DFT results

Compound, Symmetry, Theory, Width of hyperbolic range [eV], Mean interband ε2 from 800 to 2500 nm
erbium copper germanide Er2CuGe6, "Amm2, orthorhombic", DFT-r2SCAN, 0.00, 53